Calculated properties

SiCl2SiCl3 adsorbed on the N-precovered (4.8 nm⁻²), Si-terminated (112) surface of tetragonal WSi2, 1.24 nm² cell by r2SCAN+rVV10//rev-vdW-DF2 (remark: the same calculation in rev-vdW-DF2 missed its lab check on clean surfaces; the surface itself rearranges; the layer rearranges into a lower form than its reference) -> formation energy E_f with respect to gaseous HCl, SiH4 and H2 -5.35 eV
AlHCl adsorbed on the (10-11) facet of Ni2Al3 with Al as the terminating layer by optB88-vdW//rev-vdW-DF2 (remark: the same calculation in rev-vdW-DF2 missed its lab check) -> formation energy from bulk Al and gaseous HCl -2.22 eV
MoCp(NO) adsorbed on Mo(111) by RPBE//rev-vdW-DF2 (remark: the same calculation in rev-vdW-DF2 missed its lab check; some starts fell apart, so it may be short-lived) -> formation energy w.r.t. Mo(s) + CH4(g) + NH3(g) + H2O(g) + H2(g) 6.95 eV
Hf(NH2)CpCl3 adsorbed on Hf/N-terminated HfN(100) by r2SCAN+rVV10//rev-vdW-DF2 (remark: the same calculation in rev-vdW-DF2 missed its lab check) -> formation energy w.r.t. Hf(s) + CH4(g) + HCl(g) + NH3(g) + H2(g) -4.63 eV
RuCp adsorbed on Al-terminated RuAl(100) precovered with 7.4 Al per nm², 1.07 nm² cell by optB88-vdW//rev-vdW-DF2 (remark: the same calculation in rev-vdW-DF2 missed its lab check on clean surfaces) -> formation energy, ΔE_form, using solid Ru, CH4 gas and H2 gas as references 3.63 eV, change in adsorption energy relative to the clean surface (positive = weaker binding) -1.05 eV
Al(CH3CH(CH2)CH3)(acac) adsorbed on Al/Cu-terminated η2-CuAl(001) (axes b < c < a), acac: acetylacetonate by r2SCAN+rVV10//rev-vdW-DF2 (remark: the same calculation in rev-vdW-DF2 missed its lab check) -> formation energy referenced to solid Al and gas-phase CH4, H2O and H2 4.56 eV
CH3CH2O adsorbed on Ru(0001) precovered with 3.1 Me-amd per nm², 1.59 nm² cell, Me-amd: N,N'-dimethylacetamidinate by RPBE//rev-vdW-DF2 (remark: the same calculation in rev-vdW-DF2 missed its lab check on clean surfaces) -> formation energy E_f with respect to gaseous CH4, H2O and H2 3.23 eV
single H atom on RhAl(110) (Al/Rh termination) with 3.0 preadsorbed PF3 per nm², 1.01 nm² cell by rev-vdW-DF2 (remark: this method missed its lab check on clean surfaces) -> reaction energy of formation from gaseous H2 -0.47 eV, change in adsorption energy relative to the clean surface (positive = weaker binding) 0.03 eV
W-on-Hf substitution near the interface between an amorphous HfO2 overlayer and a WSe2 monolayer, 1.8 Å into the amorphous HfO2 from interface 1, at a site bonded to 5 O, Fermi level at the VBM of monolayer WSe2, against bcc W and hcp Hf by r2SCAN+rVV10 (remark: one site in one model; includes a wider rearrangement of the stack; not converged with the cell's size; not checked against measurements) -> formation energy of the defect with charge q = -1 7.20 eV, formation energy of the defect with charge q = -2 8.72 eV
AlI2 adsorbed on the (100) facet of NiAl with Al as the terminating layer by r2SCAN+rVV10//rev-vdW-DF2 (remark: the same calculation in rev-vdW-DF2 missed its lab check; an adsorbate has partly split; some starts fell apart, so it may be short-lived) -> formation energy, ΔE_form, using solid Al, HI gas and H2 gas as references -3.98 eV
N on O's site near the interface of amorphous Al2O3 on amorphous InGaZnO4, 5.2 Å into the amorphous Al2O3 from interface 2, at a site bonded to 3 Al, Fermi level at the VBM of amorphous InGaZnO4, against N2 molecules and O2 molecules by HISS (remark: one site in one model; includes a wider rearrangement of the stack; not converged with the cell's size; not checked against measurements) -> formation energy of the defect with charge q = +2 0.48 eV, formation energy of the defect with charge q = +1 3.27 eV
O_i near the SiO2/Si0.5Ge0.5(001) interface, Si0.5Ge0.5 coherently strained to Si, 1.7 Å into the Si0.5Ge0.5 from interface 1, bonded to 2 Si at charge 0, bonded to 3 Si at charge -2, Fermi level at the VBM of Si0.5Ge0.5, against O2 molecules by HISS (remark: one site in one model; not checked against measurements) -> formation energy of the defect with charge q = 0 -4.69 eV
CHOH on Rh(100) by r2SCAN+rVV10//rev-vdW-DF2 (remark: the same calculation in rev-vdW-DF2 missed its lab check) -> formation energy E_f with respect to gaseous CH4, H2O and H2 0.96 eV
H interstitial close to the Ge(001)/GeO2 interface, 0.3 Å into the amorphous GeO2 from interface 1, bonded to 1 O at charge +1, bonded to 1 Ge at charge -1, Fermi level at the VBM of Ge, against H2 molecules by HISS (remark: one site in one model; includes a wider rearrangement of the stack; the H stays a proton, with its electrons on the stack's own atoms; not converged with the cell's size; not checked against measurements) -> formation energy of the defect with charge q = 0 1.88 eV
H interstitial adjacent to the In-terminated InP(001)/HfO2 interface, 1.3 Å into the InP from interface 2, the lower cation-terminated (001) face of InP against HfO2, bonded to 1 O at charge +1, bonded to 1 Hf + 1 In at charge -1, Fermi level at the VBM of InP, against H2 molecules by HSE (remark: one site in one model; its depth differs with its charge; not checked against measurements) -> formation energy of the defect with charge q = +1 -1.56 eV, formation energy of the defect with charge q = -1 2.46 eV
H_i point defect near the interface of a-ZrO2 on a-Al2O3, 1.9 Å into the amorphous ZrO2 from interface 2, bonded to 1 O at charge +1, bonded to 2 Zr at charge -1, Fermi level at the VBM of amorphous ZrO2, against H2 molecules by HSE (remark: one site in one model; the H stays a proton, with its electrons on the stack's own atoms; not checked against measurements) -> formation energy of the defect with charge q = 0 0.71 eV
O_i point defect near the interface of a-HfO2 on a-SiO2, 6.0 Å into the amorphous HfO2 from interface 1, bonded to 2 O at charge +2, bonded to 3 Hf at charge -2, Fermi level at the VBM of amorphous HfO2, against O2 molecules by HISS (remark: one site in one model; not checked against measurements) -> formation energy of the defect with charge q = +2 -2.78 eV, formation energy of the defect with charge q = +1 -1.01 eV, formation energy of the defect with charge q = 0 0.87 eV
atomic Si adsorbed on Si-terminated C54-TiSi2(111) precovered with 8.8 Si per nm², 1.82 nm² cell by r2SCAN+rVV10//rev-vdW-DF2 (remark: the same calculation in rev-vdW-DF2 missed its lab check on clean surfaces; the search may have missed a lower arrangement of the layer) -> E_f (vs. SiH4(g), H2(g)) -0.09 eV
oxygen vacancy (V_O) close to the interface between amorphous La2O3 and amorphous HfO2, 0.4 Å into the amorphous La2O3 from interface 2, at a site bonded to 1 Hf + 3 La, Fermi level at the VBM of amorphous La2O3, against O2 molecules by HSE (remark: one site in one model; the defect moves or rebonds away from this site; a lower structure may be missing; not checked against measurements) -> formation energy of the defect with charge q = +2 -0.71 eV
As vacancy near the interface of pseudomorphic In0.5Ga0.5As on InP(001), 0.8 Å into the In0.5Ga0.5As from interface 1, at a site bonded to 1 Ga + 3 In, Fermi level at the VBM of In0.5Ga0.5As, against grey As by HISS (remark: one site in one model; not converged with the cell's size; not checked against measurements) -> formation energy of the defect with charge q = -2 5.57 eV, formation energy of the defect with charge q = -3 7.00 eV
Zr(CH2)/D0_23-ZrAl3(110) (Al-terminated) by r2SCAN+rVV10//rev-vdW-DF2 (remark: the same calculation in rev-vdW-DF2 missed its lab check) -> formation energy, ΔE_form, using solid Zr, CH4 gas and H2 gas as references 0.80 eV
O interstitial in the interfacial region of amorphous Al2O3 on the (-201) surface of β-Ga2O3, 0.7 Å into the β-Ga2O3 from interface 1, bonded to 3 Ga at charge +1, bonded to 3 Ga at charge -2, Fermi level at the VBM of β-Ga2O3, against O2 molecules by r²SCAN (remark: one site in one model; the defect moves or rebonds away from this site; not checked against measurements) -> formation energy of the defect with charge q = +1 1.34 eV, formation energy of the defect with charge q = 0 1.87 eV
tungsten vacancy close to the a-HfO2/ML-WS2 interface, 3.1 Å into the monolayer WS2 from interface 2, at a site bonded to 6 S, Fermi level at the VBM of monolayer WS2, against bcc W by HISS (remark: one site in one model; not converged with the cell's size; a hybrid's energy for a metal is a doubtful reference; not checked against measurements) -> formation energy of the defect with charge q = +2 6.36 eV, formation energy of the defect with charge q = -4 14.12 eV
In_Hf defect near the interface between amorphous HfO2 and the amorphous InGa3Zn2O8 beneath it, 2.2 Å into the amorphous HfO2 from interface 2, at a site bonded to 6 O, Fermi level at the VBM of amorphous InGa3Zn2O8, against tetragonal In and hcp Hf by HSE (remark: one site in one model; a hybrid's energy for a metal is a doubtful reference; not checked against measurements) -> formation energy of the defect with charge q = +1 6.36 eV, formation energy of the defect with charge q = 0 7.74 eV, formation energy of the defect with charge q = -1 8.68 eV
surface-bound Ti(CH3CH(CH2)O) on the silicon/titanium-terminated (0001) facet of Ti5Si3 by RPBE//rev-vdW-DF2 (remark: the same calculation in rev-vdW-DF2 missed its lab check) -> formation energy referenced to solid Ti and gas-phase CH4, H2O and H2 1.18 eV
Ir(cyclo[C(CH2)CHCHCHCH])(cod) adsorbed on Ir(100), cod: 1,5-cyclooctadiene by RPBE//rev-vdW-DF2 (remark: the same calculation in rev-vdW-DF2 missed its lab check; an adsorbate's ring lies on the surface, and has nearly left its metal) -> formation energy, ΔE_form, using solid Ir, CH4 gas and H2 gas as references 15.52 eV
interstitial hydrogen close to the interface of o-HfO2(100) with amorphous Al2O3, 1.5 Å into the orthorhombic HfO2 from interface 1, bonded to 1 Hf + 1 O at charge +1, bonded to 2 Hf at charge -1, Fermi level at the VBM of orthorhombic HfO2, against H2 molecules by r²SCAN (remark: one site in one model; not checked against measurements) -> formation energy of the defect with charge q = +1 -2.10 eV, formation energy of the defect with charge q = -1 4.26 eV
O_i point defect near the interface of a-HfO2 on a-In3GaZn2O8, 5.8 Å into the amorphous In3GaZn2O8 from interface 2, bonded to 1 O at charge +2, bonded to 1 Ga + 2 In + 1 Zn at charge -2, Fermi level at the VBM of amorphous In3GaZn2O8, against O2 molecules by HSE (remark: one site in one model; the defect moves or rebonds away from this site; not converged with the cell's size; its depth differs with its charge; not checked against measurements) -> formation energy of the defect with charge q = +1 0.51 eV
atomic H adsorbed on Ni/Si-terminated NiSi(111) precovered with 1.3 iPr-amd per nm², 1.54 nm² cell, iPr-amd: N,N'-diisopropylacetamidinate by RPBE//rev-vdW-DF2 (remark: the same calculation in rev-vdW-DF2 missed its lab check on clean surfaces) -> reaction energy of formation from gaseous H2 -0.48 eV
interstitial O near the interfaces of the HfO2/SiO2 stack on Si(001), 0.9 Å into the amorphous HfO2 from interface 2, the first interface of SiO2 with HfO2, bonded to 1 Hf + 1 O + 1 Si at charge 0, bonded to 1 Hf + 2 Si at charge -2, Fermi level at the VBM of Si, against O2 molecules by HSE (remark: one site in one model; the defect moves or rebonds away from this site; its depth differs with its charge; not checked against measurements) -> formation energy of the defect with charge q = -1 0.64 eV
a Ge vacancy near the interface of pseudomorphic Si on Si0.75Ge0.25(001), 7.5 Å into the Si0.75Ge0.25 from interface 1, at a site bonded to 2 Ge + 2 Si, Fermi level at the VBM of Si0.75Ge0.25, against Ge by HISS (remark: one site in one model; includes a wider rearrangement of the stack; not checked against measurements) -> formation energy of the defect with charge q = +2 3.89 eV, formation energy of the defect with charge q = +1 3.91 eV, formation energy of the defect with charge q = 0 4.26 eV, formation energy of the defect with charge q = -1 4.91 eV
V_O near the SiO2/GaN(1-100) interface, 4.5 Å into the amorphous SiO2 from interface 1, at a site bonded to 2 Si, Fermi level at the VBM of GaN, against O2 molecules by r²SCAN (remark: one site in one model; not checked against measurements) -> formation energy of the defect with charge q = +1 5.63 eV, formation energy of the defect with charge q = 0 5.55 eV